First-principles data

When Zr5Ti9S28 (space group P2/m) is calculated with derived from perturbation theory for the dielectric response (r²SCAN), the largest principal Born charge of Zr is 9.64 e and the largest principal refractive index is 3.86.